## gaseous AlCl(SH), name: chloro(sulfanyl)aluminium
binary-encounter-Bethe (BEB) theory on Hartree-Fock orbitals with an ωB97M-V threshold results
remark: not checked against measurements
total electron-impact ionization cross section at 70 eV: 10.2 Å²
total electron-impact ionization cross section at 100 eV: 9.46 Å²
total electron-impact ionization cross section at 200 eV: 7.01 Å²
total electron-impact ionization cross section at 500 eV: 3.90 Å²
total electron-impact ionization cross section at 1000 eV: 2.31 Å²

## gaseous SiHFCl, name: chlorofluorosilyl radical
binary-encounter-Bethe (BEB) theory on Hartree-Fock orbitals with an ωB97M-V threshold results
remark: not checked against measurements
total electron-impact ionization cross section at 70 eV: 7.00 Å²
total electron-impact ionization cross section at 100 eV: 6.86 Å²
total electron-impact ionization cross section at 200 eV: 5.50 Å²
total electron-impact ionization cross section at 500 eV: 3.27 Å²
total electron-impact ionization cross section at 1000 eV: 1.99 Å²

## gaseous BaI2, name: barium diiodide
binary-encounter-Bethe (BEB) theory on Hartree-Fock orbitals with an ωB97M-V threshold results
remark: not checked against measurements; too low, as an outer core shell is left out
total electron-impact ionization cross section at 70 eV: 16.3 Å²
total electron-impact ionization cross section at 100 eV: 14.3 Å²
total electron-impact ionization cross section at 200 eV: 9.94 Å²
total electron-impact ionization cross section at 500 eV: 5.27 Å²
total electron-impact ionization cross section at 1000 eV: 3.06 Å²

## gaseous RhI, name: rhodium monoiodide
binary-encounter-Bethe (BEB) theory on Hartree-Fock orbitals with an ωB97M-V threshold results
remark: not checked against measurements; its ionization threshold is unsure; Hartree-Fock's electronic state may differ from DFT's
total electron-impact ionization cross section at 70 eV: 11.8 Å²
total electron-impact ionization cross section at 100 eV: 11.0 Å²
total electron-impact ionization cross section at 200 eV: 8.32 Å²
total electron-impact ionization cross section at 500 eV: 4.79 Å²
total electron-impact ionization cross section at 1000 eV: 2.88 Å²

## gaseous Mg(SiH3)2, name: bis(silyl)magnesium
binary-encounter-Bethe (BEB) theory on Hartree-Fock orbitals with an ωB97M-V threshold results
remark: not checked against measurements
total electron-impact ionization cross section at 70 eV: 12.5 Å²
total electron-impact ionization cross section at 100 eV: 11.3 Å²
total electron-impact ionization cross section at 200 eV: 8.04 Å²
total electron-impact ionization cross section at 500 eV: 4.34 Å²
total electron-impact ionization cross section at 1000 eV: 2.54 Å²

## gaseous Sn(NHMe)4, name: tetrakis(methylamido)tin
binary-encounter-Bethe (BEB) theory on Hartree-Fock orbitals with an ωB97M-V threshold results
remark: not checked against measurements
total electron-impact ionization cross section at 70 eV: 24.6 Å²
total electron-impact ionization cross section at 100 eV: 24.0 Å²
total electron-impact ionization cross section at 200 eV: 19.0 Å²
total electron-impact ionization cross section at 500 eV: 11.1 Å²
total electron-impact ionization cross section at 1000 eV: 6.75 Å²

## gaseous GeCl2(NMe3), name: dichloro(trimethylamine)germanium
binary-encounter-Bethe (BEB) theory on Hartree-Fock orbitals with an ωB97M-V threshold results
remark: not checked against measurements
total electron-impact ionization cross section at 70 eV: 19.8 Å²
total electron-impact ionization cross section at 100 eV: 19.0 Å²
total electron-impact ionization cross section at 200 eV: 14.8 Å²
total electron-impact ionization cross section at 500 eV: 8.54 Å²
total electron-impact ionization cross section at 1000 eV: 5.14 Å²

## gaseous CuCl(thf), name: chloro(tetrahydrofuran)copper
binary-encounter-Bethe (BEB) theory on Hartree-Fock orbitals with an ωB97M-V threshold results
remark: not checked against measurements; its ionization threshold is unsure; Hartree-Fock's electronic state may differ from DFT's
total electron-impact ionization cross section at 70 eV: 16.6 Å²
total electron-impact ionization cross section at 100 eV: 16.7 Å²
total electron-impact ionization cross section at 200 eV: 14.2 Å²
total electron-impact ionization cross section at 500 eV: 9.00 Å²
total electron-impact ionization cross section at 1000 eV: 5.66 Å²

## gaseous Se(iPr), name: isopropylselenium
binary-encounter-Bethe (BEB) theory on Hartree-Fock orbitals with an ωB97M-V threshold results
remark: not checked against measurements
total electron-impact ionization cross section at 70 eV: 12.1 Å²
total electron-impact ionization cross section at 100 eV: 11.6 Å²
total electron-impact ionization cross section at 200 eV: 8.91 Å²
total electron-impact ionization cross section at 500 eV: 5.10 Å²
total electron-impact ionization cross section at 1000 eV: 3.06 Å²

## gaseous CoO, name: cobalt monoxide
binary-encounter-Bethe (BEB) theory on Hartree-Fock orbitals with an ωB97M-V threshold results
remark: not checked against measurements; Hartree-Fock's electronic state may differ from DFT's
total electron-impact ionization cross section at 70 eV: 4.47 Å²
total electron-impact ionization cross section at 100 eV: 4.52 Å²
total electron-impact ionization cross section at 200 eV: 3.97 Å²
total electron-impact ionization cross section at 500 eV: 2.64 Å²
total electron-impact ionization cross section at 1000 eV: 1.70 Å²

## gaseous B(OMe), name: methoxoboron
binary-encounter-Bethe (BEB) theory on Hartree-Fock orbitals with an ωB97M-V threshold results
remark: not checked against measurements
total electron-impact ionization cross section at 70 eV: 5.91 Å²
total electron-impact ionization cross section at 100 eV: 5.83 Å²
total electron-impact ionization cross section at 200 eV: 4.72 Å²
total electron-impact ionization cross section at 500 eV: 2.82 Å²
total electron-impact ionization cross section at 1000 eV: 1.72 Å²

## gaseous TaF3, name: tantalum trifluoride
binary-encounter-Bethe (BEB) theory on Hartree-Fock orbitals with an ωB97M-V threshold results
remark: not checked against measurements; Hartree-Fock's electronic state may differ from DFT's
total electron-impact ionization cross section at 70 eV: 6.61 Å²
total electron-impact ionization cross section at 100 eV: 6.88 Å²
total electron-impact ionization cross section at 200 eV: 6.12 Å²
total electron-impact ionization cross section at 500 eV: 3.98 Å²
total electron-impact ionization cross section at 1000 eV: 2.52 Å²

## gaseous Ir(allyl)(CO)3, name: (allyl)tricarbonyliridium
binary-encounter-Bethe (BEB) theory on Hartree-Fock orbitals with an ωB97M-V threshold results
remark: not checked against measurements; Hartree-Fock's electronic state may differ from DFT's
total electron-impact ionization cross section at 70 eV: 19.7 Å²
total electron-impact ionization cross section at 100 eV: 19.8 Å²
total electron-impact ionization cross section at 200 eV: 16.4 Å²
total electron-impact ionization cross section at 500 eV: 10.0 Å²
total electron-impact ionization cross section at 1000 eV: 6.17 Å²

## gaseous AsH(SiH3), name: hydrido(silyl)arsenic
binary-encounter-Bethe (BEB) theory on Hartree-Fock orbitals with an ωB97M-V threshold results
remark: not checked against measurements
total electron-impact ionization cross section at 70 eV: 8.91 Å²
total electron-impact ionization cross section at 100 eV: 8.15 Å²
total electron-impact ionization cross section at 200 eV: 5.91 Å²
total electron-impact ionization cross section at 500 eV: 3.23 Å²
total electron-impact ionization cross section at 1000 eV: 1.90 Å²

## gaseous IrOI2, name: diiodooxoiridium
binary-encounter-Bethe (BEB) theory on Hartree-Fock orbitals with an ωB97M-V threshold results
remark: not checked against measurements; Hartree-Fock's electronic state may differ from DFT's
total electron-impact ionization cross section at 70 eV: 15.2 Å²
total electron-impact ionization cross section at 100 eV: 14.5 Å²
total electron-impact ionization cross section at 200 eV: 11.2 Å²
total electron-impact ionization cross section at 500 eV: 6.52 Å²
total electron-impact ionization cross section at 1000 eV: 3.94 Å²

## gaseous NBr3, name: nitrogen tribromide
binary-encounter-Bethe (BEB) theory on Hartree-Fock orbitals with an ωB97M-V threshold results
remark: not checked against measurements
total electron-impact ionization cross section at 70 eV: 13.1 Å²
total electron-impact ionization cross section at 100 eV: 12.5 Å²
total electron-impact ionization cross section at 200 eV: 9.53 Å²
total electron-impact ionization cross section at 500 eV: 5.42 Å²
total electron-impact ionization cross section at 1000 eV: 3.24 Å²

## gaseous Zr(OMe)4, name: tetramethoxozirconium
binary-encounter-Bethe (BEB) theory on Hartree-Fock orbitals with an ωB97M-V threshold results
remark: not checked against measurements; Hartree-Fock's electronic state may differ from DFT's
total electron-impact ionization cross section at 70 eV: 21.4 Å²
total electron-impact ionization cross section at 100 eV: 21.4 Å²
total electron-impact ionization cross section at 200 eV: 17.8 Å²
total electron-impact ionization cross section at 500 eV: 10.8 Å²
total electron-impact ionization cross section at 1000 eV: 6.63 Å²

## gaseous TeBr, name: tellurium monobromide
binary-encounter-Bethe (BEB) theory on Hartree-Fock orbitals with an ωB97M-V threshold results
remark: not checked against measurements
total electron-impact ionization cross section at 70 eV: 9.08 Å²
total electron-impact ionization cross section at 100 eV: 8.29 Å²
total electron-impact ionization cross section at 200 eV: 6.00 Å²
total electron-impact ionization cross section at 500 eV: 3.28 Å²
total electron-impact ionization cross section at 1000 eV: 1.93 Å²

## gaseous Si(GeH3)(OMe)3, name: (germyl)trimethoxysilane
binary-encounter-Bethe (BEB) theory on Hartree-Fock orbitals with an ωB97M-V threshold results
remark: not checked against measurements
total electron-impact ionization cross section at 70 eV: 18.9 Å²
total electron-impact ionization cross section at 100 eV: 18.7 Å²
total electron-impact ionization cross section at 200 eV: 15.2 Å²
total electron-impact ionization cross section at 500 eV: 9.04 Å²
total electron-impact ionization cross section at 1000 eV: 5.51 Å²

## gaseous La(vinyl)Cl2, name: dichloro(vinyl)lanthanum
binary-encounter-Bethe (BEB) theory on Hartree-Fock orbitals with an ωB97M-V threshold results
remark: not checked against measurements; Hartree-Fock's electronic state may differ from DFT's
total electron-impact ionization cross section at 70 eV: 16.2 Å²
total electron-impact ionization cross section at 100 eV: 15.5 Å²
total electron-impact ionization cross section at 200 eV: 12.0 Å²
total electron-impact ionization cross section at 500 eV: 6.88 Å²
total electron-impact ionization cross section at 1000 eV: 4.13 Å²

## gaseous In(OH), name: hydroxoindium
binary-encounter-Bethe (BEB) theory on Hartree-Fock orbitals with an ωB97M-V threshold results
remark: not checked against measurements
total electron-impact ionization cross section at 70 eV: 6.00 Å²
total electron-impact ionization cross section at 100 eV: 5.98 Å²
total electron-impact ionization cross section at 200 eV: 5.05 Å²
total electron-impact ionization cross section at 500 eV: 3.19 Å²
total electron-impact ionization cross section at 1000 eV: 2.01 Å²

## gaseous RuH2(CO), name: carbonyldihydridoruthenium
binary-encounter-Bethe (BEB) theory on Hartree-Fock orbitals with an ωB97M-V threshold results
remark: not checked against measurements; Hartree-Fock's electronic state may differ from DFT's
total electron-impact ionization cross section at 70 eV: 9.54 Å²
total electron-impact ionization cross section at 100 eV: 9.42 Å²
total electron-impact ionization cross section at 200 eV: 7.73 Å²
total electron-impact ionization cross section at 500 eV: 4.69 Å²
total electron-impact ionization cross section at 1000 eV: 2.89 Å²

## gaseous RhS, name: rhodium monosulfide
binary-encounter-Bethe (BEB) theory on Hartree-Fock orbitals with an ωB97M-V threshold results
remark: not checked against measurements; Hartree-Fock's electronic state may differ from DFT's
total electron-impact ionization cross section at 70 eV: 9.38 Å²
total electron-impact ionization cross section at 100 eV: 8.99 Å²
total electron-impact ionization cross section at 200 eV: 7.10 Å²
total electron-impact ionization cross section at 500 eV: 4.19 Å²
total electron-impact ionization cross section at 1000 eV: 2.55 Å²

## gaseous SiCl(NCO), name: chloro(isocyanato)silicon
binary-encounter-Bethe (BEB) theory on Hartree-Fock orbitals with an ωB97M-V threshold results
remark: not checked against measurements
total electron-impact ionization cross section at 70 eV: 9.83 Å²
total electron-impact ionization cross section at 100 eV: 9.65 Å²
total electron-impact ionization cross section at 200 eV: 7.75 Å²
total electron-impact ionization cross section at 500 eV: 4.59 Å²
total electron-impact ionization cross section at 1000 eV: 2.79 Å²